crystal	case	functional	ionization energy [eV]
SiS2 (silicon disulfide)	(110) film, approx. thickness 14 Å, Te instead of the outermost S	DFT (r2SCAN)	6.05